First-principles data

According to HSEsol, Ca3MnBi2O9 (calcium manganese bismuth oxide) [P-3m1, no. 164] has a magnetic moment of 0.2 Bohr magnetons per atom.
At the HSE level, Ni2Mo3O8 (nickel molybdenum oxide) [P6_3mc, no. 186] (remark: doubtful: a label or description may not fit the structure that was computed) shows a magnetic moment of 0.3 Bohr magnetons per atom.
According to HSE, LaFeSe3 (lanthanum iron selenide) [Pnma, no. 62] (ferromagnetic (110) planes stacked antiferromagnetically) has a magnetic moment of 0.0 Bohr magnetons per atom.
According to GGA-PBEsol, the Cr-Rh-Ru compound CrRh6Ru [P4/mmm, no. 123] has a magnetic moment of 0.2 Bohr magnetons per atom.
At the PBEsol+U level, BaAuNiF6 [C2] (remark: doubtful: the cells may be in different spin or electronic states, so their differences needn't come from the stated change) shows a magnetic moment of 0.1 Bohr magnetons per atom.
At the HISS level, the Ir-Fe-Zn compound IrFeZn6 [Pmm2, no. 25] (remark: not the ground state) shows a magnetic moment of 0.3 Bohr magnetons per atom.
According to r²SCAN, the V-Co-Ga compound VCo4Ga3 [Cmcm, no. 63] (under 10 GPa) has a magnetic moment of 0.3 Bohr magnetons per atom.
At the MGGAC level, Mn2Ga2Si (manganese gallium silicide) [P-3m1, no. 164] (-3% biaxial strain parallel to (0001)) shows a magnetic moment of 0.9 Bohr magnetons per atom.
According to SCAN, MnRu3Al2 [P4/mmm] (remark: not the ground state) has a magnetic moment of 0.4 Bohr magnetons per atom.
According to HSE03, Cd2NiO3 (cadmium nickel oxide) [P-3m1, no. 164] has a magnetic moment of 0.3 Bohr magnetons per atom.
According to GGA-PBEsol, RuFeCoGa [F-43m] has a magnetic moment of 1.1 Bohr magnetons per atom.
According to TPSSh, MnPb4Se2Te3 [I4mm, no. 107] (+2.4% biaxial strain parallel to (001)) (remark: not the ground state) has a magnetic moment of 0.5 Bohr magnetons per atom.
At the DFT-LDA level, CoCu15 [P-6m2] (remark: doubtful) shows a magnetic moment of 0.0 Bohr magnetons per atom.
According to WC, Co2PtNi3 [P3m1] (-3.6% biaxial strain in the (0001) plane, other dimensions held) has a magnetic moment of 0.9 Bohr magnetons per atom.
At the DFT-LDA level, the Y-Co-Ni compound YCo3Ni2 [P6/mmm, no. 191] (parallel magnetic moments) shows a magnetic moment of 0.8 Bohr magnetons per atom.
At the HSE level, Li5RhO4 [C2/m] shows a magnetic moment of 0.2 Bohr magnetons per atom.
According to DFT-LDA, tetragonal Rh2MnSb has a magnetic moment of 1.0 Bohr magnetons per atom.
According to PBEsol+U, Cs2MoI6 [P-3m1] (on the lattice of Cs2UI6) has a magnetic moment of 0.2 Bohr magnetons per atom.
At the GGA-PBEsol level, the Ti-Co-Ni compound TiCoNi2 [P4/mmm, no. 123] (-1% biaxial strain parallel to (001)) shows a magnetic moment of 0.2 Bohr magnetons per atom.
According to HSE, NiBiF5 (nickel bismuth fluoride) [C2/c, no. 15] (↑↓↑↓ spin order) has a magnetic moment of 0.0 Bohr magnetons per atom.
At the HSE level, VOF2 [C2/c, no. 15] shows a magnetic moment of 0.2 Bohr magnetons per atom.
At the GGA-PBEsol level, NpSi2 [C2/c] (+1% biaxial strain in the (010) plane) shows a magnetic moment of 0.0 Bohr magnetons per atom.
At the SOGGA11 level, VAsSiO [Pmma, no. 51] (at the lattice parameters of CrAsSiO) shows a magnetic moment of 0.3 Bohr magnetons per atom.
According to TASK, VSn4Te10 (vanadium tin telluride) [P-3m1, no. 164] (ε_[11-20] = -3%, uniaxial) has a magnetic moment of 0.1 Bohr magnetons per atom.